## aqueous conversion of [Mn(HO2)2(H2O2)(OH)(H2O)2] (octahedral, quintet, ligand bound by 2 O and 1 OH, protonated at O ×3 and coordinated O) to [Mn(HO2)3(H2O)2] (square pyramidal, quintet, ligand bound by 3 O, protonated at O ×3), balanced by liquid water; ligand, in any protonation state: peroxide
PBE0-D3(BJ)/SMD//B3LYP-D4 with no outer waters results
remark: not checked against measurements
ΔG° at 25 °C: -9.7 kJ/mol

## shorted MIM structure with TiC(001) plates and a (001)-oriented P4mm KNbO<sub>3</sub> insulator, 17 cation planes thick, ending in KO, rock-salt TiC strained to fit the film, abrupt single-domain model
LDA on r2SCAN+rVV10 geometries results
remark: the same calculation in HSE06 missed its lab check; the electrode is strained by up to 8.1%; sensitive to the k-mesh; carriers spilled into the film in r2SCAN+rVV10, so barriers and fields reflect a pinned band edge, not the interface
electron injection barrier at the electrode from which the polarization points away: 0.12 eV
electron Schottky barrier height with polarization pointing toward the interface: -0.48 eV
p-type SBH (polarization away from the interface): 1.39 eV
p-type Schottky barrier with polarisation pointing towards the interface: 1.99 eV

## an interstitial N2 molecule in amorphous In-Zn oxide (In:Zn = 1:1), at a site beside a void where it rests at charge 0 as an N2 molecule, with N bonded to In at 2.41 Å, and N bonded to no metal, Fermi level at the conduction band minimum, against N2 gas
DD-PBE0 results
remark: a learned potential made the glass; not checked against measurements; without dispersion; one site in one model
formation energy in charge state 0: 1.52 eV

## Hf(0001)/w-Al<sub>0.67</sub>Sc<sub>0.33</sub>N(0001)/Hf(0001) junction in short circuit, 8 cation planes thick, ordered alloy with zigzag chains of the rarer cation, hcp Hf strained to fit the film, single domain, planes counted from the interface that the polarization points away from
r2SCAN+rVV10 results
remark: not checked against measurements; an interface reacted
out-of-plane polar cation–anion displacement δ<sub>z</sub> in cation plane 1: 1.69 Å
out-of-plane polar cation–anion displacement δ<sub>z</sub> in cation plane 2: 0.53 Å
out-of-plane polar cation–anion displacement δ<sub>z</sub> in cation plane 3: 0.51 Å
out-of-plane polar cation–anion displacement δ<sub>z</sub> in cation plane 4: 0.52 Å
out-of-plane polar cation–anion displacement δ<sub>z</sub> in cation plane 5: 0.52 Å
out-of-plane polar cation–anion displacement δ<sub>z</sub> in cation plane 6: 0.51 Å

## gaseous Ir(thd), name: (2,2,6,6-tetramethyl-3,5-heptanedionato)iridium
ωB97X-D3(BJ) results
Hirshfeld charge of the iridium atom: 0.04 e
Hirshfeld charge on the 2,2,6,6-tetramethyl-3,5-heptanedionato ligand: -0.05 e

## native copper oxide modeled as Cu<sub>2</sub>O(100) with 5.6 bridging OH nm⁻², reaction O-H* + CoCp(CO)2 → O-Co(CO)2* + CpH (CoCp(CO)2 = dicarbonyl(cyclopentadienyl)cobalt), 1.43 nm² of surface per supercell
r2SCAN+rVV10 results
remark: its electronic state is in doubt
d<sub>TS</sub>(H–C) of the bond formed in the reaction: 1.35 Å
d<sub>TS</sub>(Co–O) of the bond formed in the reaction: 1.90 Å
O–H separation at the saddle point for the bond that breaks: 1.26 Å
lower bound on the imaginary frequency of the transition state: 1175 1/cm

## HF-assisted hydrolysis of the Si–N bond in the silicon nitride cluster model Si(NHSiH<sub>3</sub>)<sub>2</sub>F-NHSiH<sub>3</sub> in aqueous solution, 3 additional explicit H₂O, etchant at 1 mol L⁻¹, associative reaction path
PBE0-D3(BJ)/SMD//B3LYP-D4 results
remark: this method missed its lab check; ωB97M-V's Si-N barriers are far below those from measured etch rates
ΔG‡(25 °C, largest rise from reactants or any earlier minimum, incl. off-path): 56.9 kJ/mol
log10 of the reaction rate per bond in 1/s from the Eyring equation at 25 °C with 1 M etchant: 2.8

## Ga1 In1 O4 Zn1 (space group P2/m), N-for-O substitution, Ga and Zn ordered in rows, charge 0, spin 1/2, on the O site with 2 Ga and 2 Zn at a mean 2.03 Å, about Cs symmetry, nucleus: In with 6 O at 2.14 to 2.22 Å, 3.22 Å from the atom with the most spin
DD-PBE0 on HSE06 geometries results
quadrupolar coupling constant C<sub>Q</sub> of ¹¹⁵In: 152 MHz
Voronoi spin population of the atom: -0.001 electrons

## Cu (space group Fm-3m), Si-S pair (Si on Cu's site and S on Cu's site), 108-site supercell, 3.09 Å apart, on lattice sites 2.53 Å apart, sharing no host neighbours
PBEsol on rescaled r2SCAN geometries results
remark: the same calculation in r2SCAN missed its lab check on indium's pairs in Cu and Ag
E<sub>bind</sub> (> 0 attractive, < 0 repulsive): -0.106 eV

## anatase TiO<sub>2</sub>(101) fluorinated to 10.3 F per nm², reaction Ti* + 4 F* + 2 HCl(g) → Ti vacancy + TiF2Cl2(g) + 2 HF(g) at a top Ti atom (originally bonded to 4 O and 2 F), periodic surface cell, 1.16 nm² in area
RPBE//r2SCAN+rVV10 results
remark: r2SCAN+rVV10 missed its lab check on which materials etch
energy of the overall reaction per atom removed: 1.68 eV

## the gas-phase dissociative ionization e⁻ + Zr(NMe2)(OH) → Zr(NMe2)⁺ (rearranged) + OH + 2 e⁻
B2GP-PLYP-D3(BJ)//ωB97X-D3(BJ) results
remark: not checked against measurements; a ground state's spin is unsure
minimum energy thermochemically required for the reaction at 0 K: 11.10 eV

## product complex (PC) for InF<sub>3</sub> + HI → InF<sub>2</sub>I + HF (protolysis, gas phase), spin multiplicity 1
ωB97X-D3(BJ) results
scissile In–F bond distance: 2.32 Å
Mayer bond order (MBO) of the In–F bond cleaved during the reaction: 0.28
scissile H–I bond distance: 4.23 Å
Mayer bond order (MBO) of the H–I bond cleaved during the reaction: 0.00
d(In–I) for the bond formed by the reaction: 2.56 Å
Mayer bond order (MBO) of the In–I bond created during the reaction: 1.16